{"compound": "C6H16Br4N2Pb", "space_group": "P21/c", "method": "r²SCAN+rVV10", "ratio of bulk to shear moduli (K/G)": 3.86, "longitudinal speed of sound [km s⁻¹]": 2.62, "transverse wave speed cT [km s⁻¹]": 1.15, "Debye sound velocity vD [km s⁻¹]": 1.30, "Debye temperature [K]": 164, "minimum lattice contribution to the thermal conductivity [W m⁻¹ K⁻¹]": 0.49}